Formula & Space group & System & Theory & Remark & Result \\
\hline
Ga vacancy near the interface between HfO₂ and GaAs(110) & - & 5.0 Å into the GaAs from interface 2, the lower (110) face of GaAs against HfO2, at a site bonded to 4 As, Fermi level at the VBM of GaAs, against α-Ga & r2SCAN & one site in one model; a broken-symmetry spin state; not checked against measurements & formation energy for a defect charge of -1 3.77 eV \\
purple plague (AuAl₂) & Fm3̄m, no. 225 & Ge on the Al site & optB86b-vdW on r2SCAN geometries & not checked against measurements & solution energy of Ge relative to bulk Ge and bulk Al 0.94 eV \\
Zr(NMe2)4 adsorbed on hydroxylated bixbyite In2O3(111), with 3.4 bridging OH per nm² & - & coverage 0.56 × 10¹⁴ cm⁻², molecular state & HSE06-D3//r2SCAN+rVV10 & not checked against measurements; at best metastable, as a reacted form is lower in r2SCAN+rVV10; a bond of the surface opens & adsorption energy (negative if bound) -2.27 eV \\
SiHMe3 adsorbed on fluorinated anatase TiO2(101), with 5.2 terminal F and 5.2 bridging F per nm² & - & coverage 0.86 × 10¹⁴ cm⁻², molecular state & r2SCAN+rVV10 & at best metastable, as a reacted form is lower in r2SCAN+rVV10 & Bader charge on the adsorbate (net, positive for electron loss) 0.05 e; adsorption-induced vacuum level shift -0.28 eV \\
[Y(C₆H₄O₂)(H₂O)₆]⁺(aq) + C₆H₄O₂²⁻(aq) ⇌ [Y(C₆H₄O₂)₂(H₂O)₄]⁻(aq) + 2 H₂O & - & ligand, in any protonation state: catecholate & r2SCAN-D4/SMD//B3LYP-D4 with 12 explicit outer waters & the same calculation in ωB97M-V/SMD missed its lab check; the method's mean absolute error on like measurements is 2.9 log units & log10 of the stability constant at 25 °C 6.7 \\
baddeleyite-type hafnium oxide & - & O monovacancy complexed with Sr on the Hf site, O site surrounded by 3 Hf atoms averaging 2.08 Å away, m_tot(q = +2) = 0 μB, m_tot(q = +1) = 1 μB, q = +2 not in its ground-state configuration & HSE06 & may be a broken-symmetry spin state; one charge is never the lowest (negative U); such energies were too low in their lab check & vertical emission energy for radiative capture of an electron by the defect in charge state +2 4.18 eV \\
α-cristobalite SiO₂(101) surface with 4.9 single silanols/nm² & - & etch step (*O)3SiF + H2O(g) → (*O)2SiF(OH) + *OH (H2O breaking the Si-O back bond; biaxially strained by +2%), simulation cell of 1.70 nm² & r2SCAN+rVV10 & - & out-of-plane dipole change per cell with the reaction products still adsorbed (relative to the surface before reaction, positive outwards) 0.20 e Å \\
a-InGaZnO₄ with OH coverage of 6.9 nm⁻² & - & N atom (in C6H17HfN2O; bonded to 2 C and Hf) of the adsorbed product of the step O-Hf(NEtMe)3* + H2O → O-Hf(NEtMe)2(OH)* + HNEtMe (earlier: Hf(NEtMe)4 binds at O-H and loses NEtMe as HNEtMe), at a coverage of 0.86/nm² & HSE06 ΔSCF on r2SCAN+rVV10 geometries & not checked against measurements; one small patch, and a learned potential made the glass; the surface is metastable, as it has a lower form; the product may have lower forms & N 1s BE shift with respect to N attached to 2 C and one Hf in gas-phase tetrakis(ethylmethylamino)hafnium -1.01 eV \\
α-alumina & - & interstitial Co atom, charge -1, atom: Co with 3 O at 1.83 to 2.24 Å and 4 Al at 2.07 to 2.32 Å, part of the defect & r2SCAN ΔSCF & such values missed their lab check, which had only other elements & Co 2p BE shift referenced to the cobalt-on-aluminum defect with charge 0 -7.84 eV; initial-state contribution to the Co 2p core-level shift relative to substitutional Co on the Al site in charge state 0 -7.30 eV; final-state component of the Co 2p CLS (vs. Co_Al with q = 0) -0.54 eV \\
hydroxylated hexagonal La₂O₃(0001) with a surface OH concentration of 10.0 × 10¹⁴ cm⁻² & - & O atom (in C7H12HfNO; bonded to H and Hf, and to La of the surface; accepting an H bond from O) of the adsorbed product of the step O-Hf(C5H5)(NMe2)2* + H2O → O-Hf(C5H5)(NMe2)(OH)* + HNMe2 (earlier: HfCp(NMe2)3 binds at O-H and loses NMe2 as HNMe2), at a coverage of 0.83/nm² & r2SCAN on r2SCAN+rVV10 geometries & one of several forms of this termination; the surface is metastable, as it has a lower form; the product may have lower forms & ground-state partial charge on O from Bader analysis -1.31 e \\
rhodium silicide (RhSi) & Pnma, no. 62 & Sb on the Rh site, element-rich limits at μi = μi(pure element) or where a vacancy formation energy reaches zero, other compounds neglected & r2SCAN & not checked against measurements & solution energy of Sb under Rh-rich conditions, relative to bulk Sb 4.25 eV; solution energy of Sb under Si-rich conditions, relative to bulk Sb 2.56 eV \\
H loss from SiH₄* to give SiH₃* and H* on the Si-terminated (110) facet of Mo₃Si already carrying 17.7 F adatoms per nm² & - & in-plane cell area 1.35 nm² & optB88-vdW//rev-vdW-DF2 & the same calculation in rev-vdW-DF2 missed its lab check on clean surfaces' barriers; the surface itself rearranges; the layer rearranges into a higher form than its reference, and a lower one may exist; the barrier may be too high, as the path starts above the reactants' lowest state & reverse barrier referenced to the products adsorbed separately 0.64 eV \\